Computed values

Calculations on SnPd12Sc3 in P4/mmm with r²SCAN yield an interband ε2 (3 eV) of 13 and an interband ε2 (5 eV) of 7.2.
With r²SCAN, we obtain for GaNiFe in P3m1 an interband ε2 (3 eV) of 12 and an interband ε2 (5 eV) of 7.9.